First-principles data

We ran r2SCAN+U+rVV10 on the (01-12) surface of CuFeO3 (R-3) and found that its E$_{vac}$ − E$_{VBM}$ is 6.11 eV.
When the (11-20) facet of BiPd$_2$Te (P-6m2) is calculated with DFT-r2SCAN, the work function is 4.61 eV.